First-principles data

Formula & Symmetry & Case & Theory & Result \\
\hline
SrRuFeGe2 & I-4m2 & (100) surface plane, 8.2 Å film & DFT-r2SCAN & mean distance to the nearest neighbour 2.534 Å; distance between the film's outermost nuclei 7.021 Å; shortest distance between two atoms 2.317 Å \\
MoOCl4 (molybdenum(VI) tetrachloride oxide) & I4 & P_O center, 1 in 4 & rVV10 & substitution energy 4.8 eV \\